Computed values

r²SCAN+rVV10 run on α-cristobalite SiO2(101) with 4.9 single silanols per nm², band of the O-H stretch of hydrogen-bonded OH bonded to Si (the higher in wavenumber of 2 such; one mode per cell) at the reacting site after the step O-MoCl4* + H2O → O-MoCl3(OH)* + HCl (earlier: MoCl5 binds at O-H and loses Cl as HCl), 1.6 nm² cell (remark: such values missed their lab check in r2SCAN+rVV10; the product may have lower forms) finished: harm. freq. = 3651 1/cm, harmonic band position after H → D exchange = 2660 1/cm